Calculated properties

When wurtzite AlN with Ga on 8.33% of the cation sites (stress-free, one quasi-random Al44Ga4N48 cell) is calculated with PBEsol, the basal-plane static dielectric constant at fixed strain is 8.39 and the κ33 (static, fixed strain) is 9.87.
We ran r2SCAN ΔSCF on r2SCAN+rVV10 geometries on an O atom (in F4HOW; bonded to H and W, and to Ga of the surface) of the adsorbed product of the step O-WF5* + H2O → O-WF4(OH)* + HF (earlier: WF6 binds at O-H and loses F as HF) on InGaZnO4 (amorphous, 6.9 surface OH per nm²) (at a coverage of 0.86/nm²) (remark: its lab check passed, but had no case like this; one small patch, and a learned potential made the glass; the surface is metastable, as it has a lower form; the product may have lower forms) and found that its O 1s binding energy (referenced to the vacuum level of the adsorbate-free surface, calibrated to one measured line) is 537.72 eV, its ΔEB(O 1s) relative to the substrate line is 3.18 eV, its O 1s CLS in the initial-state approximation, relative to the substrate peak is 1.77 eV and its O 1s final-state shift vs. the substrate line is 1.41 eV.
When decomposition of adsorbed CHC(C)O to adsorbed CCO and adsorbed CH on Rh(211) with 16.9 preadsorbed O atoms per nm² (supercell area of 1.07 nm²) is calculated with harmonic transition-state theory on optB88-vdW//rev-vdW-DF2 (remark: the same calculation in rev-vdW-DF2 missed its lab check on clean surfaces' barriers; the surface itself rearranges; the layer rearranges into a higher form than its reference, and a lower one may exist; an adsorbed state may be short-lived; the layer has a lower arrangement that the search missed; may include a further rebuilding of the surface; the layer is metastable), the log10 of the forward rate constant in s⁻¹ at 200 °C is 6.7, the log10 of the forward rate constant in s⁻¹ at 300 °C is 8.0 and the log10 of the forward rate constant in s⁻¹ at 400 °C is 8.9.
When atomic Br adsorbed on bare cubic TaN(100), distorted (surface coverage 0.65 /nm²) is calculated with RPBE (remark: the thin slab distorts; the surface is metastable, as it has a lower form), the shortest Br_ads–Ta_surf bond distance is 2.61 angstrom.
We ran HSE06 ΔSCF on r2SCAN+rVV10 geometries on a surface O atom (bonded to Si, and to Zr of the adsorbate; 0.3 Å below the adsorbate-free surface's top heavy atom) beside the adsorbed product of the step O-Zr(C5H5)(NMe2)2* → O-ZrH(C5H5)(NMe2)* + MeN=CH2 (earlier: ZrCp(NMe2)3 binds at O-H and loses NMe2 as HNMe2) on silanol-terminated SiO2 (α-cristobalite, (101) face) with 4.9 single ≡Si–OH sites per nm² (at a coverage of 0.61/nm²) (remark: its lab check passed, but had no case like this; the product may have lower forms) and found that its O 1s binding energy (referenced to the vacuum level of the adsorbate-free surface, calibrated to one measured line) is 536.68 eV and its ΔEB(O 1s) relative to the substrate line is -1.27 eV.
We ran LAK on r2SCAN geometries on an O atom (bonded to 3 In and 1 Zn; to 4 In without the defect; 3.46 Å from the defect) at an O vacancy (charge 0; the missing O was bonded to 4 In; nearest metals In at 1.8 Å, In at 2.0 Å, In at 2.8 Å, In at 2.8 Å and In at 3.7 Å) in amorphous In-Zn mixed oxide with a molar In-to-Zn ratio of 5:1 (remark: such values missed their lab check; a learned potential made the glass; the structure isn't a minimum in HSE06; it may ionize in a larger cell; includes a lasting rearrangement of the glass) and found that its ¹⁷O quadrupole coupling C_Q (eQV_zz/h) is 3.01 MHz.
We ran scalar-relativistic MP2 on a pair of neutral Mo and I atoms in vacuum (lowest-energy spin-unrestricted solution found) (remark: unlike r2SCAN's) and found that its number of spin-up minus spin-down electrons with the atoms 1.2 Å apart is 1 and its number of spin-up minus spin-down electrons with the atoms 1.6 Å apart is 3.
We ran scalar-relativistic ωB97M-V on a pair of neutral He and Ge atoms in vacuum (head-on impact, CM-frame energies, lowest electronic state obtained) (remark: not checked against measurements) and found that its minimum approach distance at an energy of 1000 eV is 0.2293 angstrom and its minimum approach distance at an energy of 3000 eV is 0.130 angstrom.